Simulation summary

## tungsten semicarbide (P-31m), substitutional lead on the tungsten site (PbW), on 1 of 18 sublattice sites
MS-PBEl results
density of states within about 0.4 eV of the Fermi energy: 0.495 states/eV per atom

## Mo3Se3Te5Ti (P1)
LDA results
density of states within about 0.4 eV of the Fermi energy: 0.482 states/eV per atom

## intermetallic CrCo2In (Fm-3m), substitutional thallium on the indium site (TlIn), on 1 of 8 sublattice sites
GGA-PBEsol results
density of states within about 0.4 eV of the Fermi energy: 1.178 states/eV per atom
electron spin polarization in an energy window around EF: 63.67 %
total spin moment ms of the cell: 25.05 μ_B
maximum spin magnetic moment on a single atom: 1.788 μ_B

## Ni2In3 (P-3m1), Ti substituting for Ni, 1 in 12
HSE results
density of states within about 0.4 eV of the Fermi energy: 0.286 states/eV per atom

## tungsten titanium oxide WTi3O8 (Immm)
LDA results
density of states within about 0.4 eV of the Fermi energy: 0.542 states/eV per atom
maximum spin magnetic moment on a single atom: 0.001 μ_B

## D022 vanadium trialuminide (I4/mmm)
optB88-vdW results
density of states within about 0.4 eV of the Fermi energy: 0.286 states/eV per atom

## intermetallic Ti3Bi (C2/c), substitutional zirconium on the titanium site (ZrTi) (10-fold site), on 1 of 24 sublattice sites
GGA-PBEsol results
density of states within about 0.4 eV of the Fermi energy: 1.061 states/eV per atom

## intermetallic WPd2Pt (Fmmm)
r²SCAN results
density of states within about 0.4 eV of the Fermi energy: 0.542 states/eV per atom
mixing enthalpy with respect to I4/mmm WPd3 and I4/mmm WPt3: -24.76 meV per atom

## intermetallic TiW2Mo4Al (R-3m)
r²SCAN results
density of states within about 0.4 eV of the Fermi energy: 0.765 states/eV per atom

## intermetallic YRhAu2 (P4/mmm), neutral missing gold atom (VAu), calculated in a cell of 32 atoms
GGA-PBEsol results
density of states within about 0.4 eV of the Fermi energy: 0.167 states/eV per atom

## intermetallic SrPt3Ga2 (P6/mmm), neutral strontium antisite on the gallium site (SrGa), calculated in a cell of 36 atoms
r²SCAN results
density of states within about 0.4 eV of the Fermi energy: 0.289 states/eV per atom

## BaPdAgSn2 (Cmme), Co substituting for Pd, 1 in 6
r²SCAN results
density of states within about 0.4 eV of the Fermi energy: 0.522 states/eV per atom

## tantalum niobium silicide TaNb2Si2 (P4/mbm), neutral missing niobium atom (VNb), calculated in a cell of 30 atoms
r2SCAN+D3(BJ)+SOC results
density of states within about 0.4 eV of the Fermi energy: 0.395 states/eV per atom

## titanium aluminum nitride TiAlN2 (I-42d), neutral titanium antisite on the aluminum site (TiAl), calculated in a cell of 32 atoms
r²SCAN results
density of states within about 0.4 eV of the Fermi energy: 0.415 states/eV per atom

## intermetallic Co2Al3 (P-3m1)
rMS-RPBEl results
density of states within about 0.4 eV of the Fermi energy: 0.724 states/eV per atom

## intermetallic NbCo4Al (F-43m)
LDA results
density of states within about 0.4 eV of the Fermi energy: 1.188 states/eV per atom
maximum spin magnetic moment on a single atom: 0.000 μ_B

## Ni6Sn7Bi (Pm), Pb substituting for Sn (site 5 of 7), 1 in 14
r2SCAN+SOC results
density of states within about 0.4 eV of the Fermi energy: 0.429 states/eV per atom

## intermetallic TiCoCuAl (F-43m)
GGA-PBEsol results
density of states within about 0.4 eV of the Fermi energy: 0.753 states/eV per atom

## AsS2SeSn4 (P2/m), neutral arsenic antisite on the selenium site (AsSe), calculated in a cell of 32 atoms
r2SCAN+rVV10 results
density of states within about 0.4 eV of the Fermi energy: 0.349 states/eV per atom

## PtIn6 (P4/mmm), Co substituting for Pt, 1 in 4
HSE results
density of states within about 0.4 eV of the Fermi energy: 0.435 states/eV per atom

## zirconium titanium telluride ZrTiTe4 (P2/m), substitutional copper on the titanium site (CuTi), on 1 of 4 sublattice sites
LDA results
density of states within about 0.4 eV of the Fermi energy: 0.499 states/eV per atom

## nickel zinc silicide Ni3ZnSi2 (P6/mmm), substitutional palladium on the nickel site (PdNi), on 1 of 18 sublattice sites
HSE results
density of states within about 0.4 eV of the Fermi energy: 0.317 states/eV per atom

## A15 AuTa3 (Pm-3n), substitutional vanadium on the gold site, doped with 25% vanadium
WC results
density of states within about 0.4 eV of the Fermi energy: 0.814 states/eV per atom

## Mg4RhAg (P4/mmm), Cu substituting for Ag, 1 in 4
MS-PBEl results
remark: doubtful
density of states within about 0.4 eV of the Fermi energy: 0.285 states/eV per atom